r2SCAN predicts that monoclinic Zr₂Ta in C2/m has a density of states at the Fermi level of 0.88 per eV per atom.
r2SCAN predicts that cubic Y₄Rh₇Ge₆ in Im3̄m has a density of states at the Fermi level of 0.51 per eV per atom.
r2SCAN predicts that tetragonal Co₄NiGa₅ in P4/mmm has a density of states at the Fermi level of 0.34 per eV per atom.
r2SCAN predicts that monoclinic Sr₃Mg₂Pd₄ in C2/m has a density of states at the Fermi level of 0.46 per eV per atom.